First-principles data

Within optB88-vdW, 1T-Se2Ti is found to have an interlayer sliding barrier of 3.36 meV/Å² and a barrier height for layer gliding (at the higher-barrier gap where there are two) of 3.36 meV/Å².
SbSe3Y in R3m was studied in r2SCAN+rVV10, where its interlayer sliding barrier equals 2.51 meV/Å² and its barrier height for layer gliding (at the higher-barrier gap where there are two) equals 2.51 meV/Å².
Within r2SCAN+rVV10, Ge2MnSe4 in C2/m is found to have an interlayer sliding barrier of 1.77 meV/Å².